{"compound": "Ge4TeSe3", "space_group": "R3m", "method": "DFT-HSE06", "calculated Eg [eV]": 0.36}
{"compound": "V2Ni2Pt", "space_group": "C2/m, No. 12", "method": "DFT-r2SCAN", "calculated Eg [eV]": 0.00}
{"compound": "Sc3Cu4Au", "space_group": "P4/mmm, No. 123", "method": "DFT-r2SCAN", "calculated Eg [eV]": 0.00}
{"compound": "Ag4Mg8Al3CrTe16", "space_group": "P-4m2, No. 115", "method": "DFT-r2SCAN", "calculated Eg [eV]": 0.00}
{"compound": "Ag2Si2O5", "space_group": "Pbcm, No. 57", "method": "DFT-r2SCAN", "calculated Eg [eV]": 1.62}
{"compound": "MgRhSn2", "space_group": "Cmcm, No. 63", "method": "DFT-r2SCAN", "calculated Eg [eV]": 0.00}
{"compound": "Ba2Ga2Se5", "space_group": "Pbca, No. 61", "method": "DFT-HSE06", "calculated Eg [eV]": 2.71}
{"compound": "CsPdCu5P2", "space_group": "P4/mmm", "method": "DFT-r2SCAN", "calculated Eg [eV]": 0.00}